First-principles data

Compound & Symmetry & Case & Theory & Result \\
\hline
Mg4SnSe2STe2 & Pm & - & HSE03 & median of the optical transition energies 4.393 eV \\
rhombohedral Ag3TeS3F & R3m, #160 & - & hybrid DFT (HSE06) & median of the optical transition energies 6.590 eV \\
orthorhombic SnSSe & Pmc21, #26 & - & HSE06+D3(BJ) & median of the optical transition energies 5.711 eV \\
cubic calcium fluoride & Fm-3m, #225 & - & DFT (LDA) & median of the optical transition energies 12.37 eV \\
PbTa2V2O11 & R-3m & - & OFR2 & median of the optical transition energies 5.904 eV \\
triclinic Ru2OsP12 & P1, #1 & - & r²SCAN+rVV10 & median of the optical transition energies 4.414 eV \\
orthorhombic ordered K0.5Li0.5AgI2 & I222, #23 & - & hybrid DFT (HSE06) & median of the optical transition energies 7.378 eV \\
trigonal AlGeS3 & P-31m, #162 & - & M06-SX & median of the optical transition energies 7.381 eV \\
trigonal BaAlSiH & P3m1, #156 & - & HLE17 & median of the optical transition energies 3.263 eV \\
orthorhombic CsNa2CuO2 & Fmmm, #69 & - & hybrid DFT (HSE06) & median of the optical transition energies 7.710 eV \\
orthorhombic BaBiCuS3 & Cmcm, #63 & - & hybrid DFT (HSE06) & median of the optical transition energies 5.597 eV \\
monoclinic ordered Na0.5Li0.5Mg2InSe4 & Pm, #6 & - & B3PW91 & median of the optical transition energies 7.154 eV \\
orthorhombic ordered Sr0.5Ca0.5ZrO3 & Pmn21, #31 & - & DFT-PBEsol & median of the optical transition energies 7.981 eV; mixing enthalpy with respect to Pnma SrZrO3 and Pnma CaZrO3 7.423 meV atom⁻¹ \\
tetragonal lithium tetraselenophosphate & I-42m, #121 & - & hybrid DFT (HSE06) & median of the optical transition energies 7.526 eV \\
rhombohedral VS2H & R3m, #160 & - & vdW-DF2 & median of the optical transition energies 3.210 eV \\
Mg2TeSe & P4/mmm & - & DFT-PBEsol & median of the optical transition energies 4.706 eV; mixing enthalpy with respect to Fm-3m MgSe and Fm-3m MgTe 53.67 meV atom⁻¹ \\
rock salt magnesium telluride & - & - & r²SCAN+rVV10 & median of the optical transition energies 4.894 eV \\
sodalite-type zinc oxide & - & neutral native O interstitial, supercell size: 24 atoms & DFT-PBEsol & median of the optical transition energies 7.628 eV \\
tetragonal In2CrO6 & I-42m, #121 & - & DFT (r2SCAN) & median of the optical transition energies 5.391 eV \\
monoclinic As2SSe2 & C2/m, #12 & - & r²SCAN+D3(BJ) & median of the optical transition energies 2.427 eV \\
tetragonal Cs2NiBrCl5 & I4mm, #107 & I-on-Cl substitution (site 1 of 2), dopant: I, 20% & DFT (LDA) & median of the optical transition energies 1.721 eV \\
Cd4S3Te & Cm & - & SCAN & median of the optical transition energies 5.194 eV \\
tetragonal Cs2CdTiO4 & I-4, #82 & - & DFT (r2SCAN) & median of the optical transition energies 8.362 eV \\
tetragonal zinc selenide & P42/mnm, #136 & - & HSE06+BSE & median of the optical transition energies 4.963 eV \\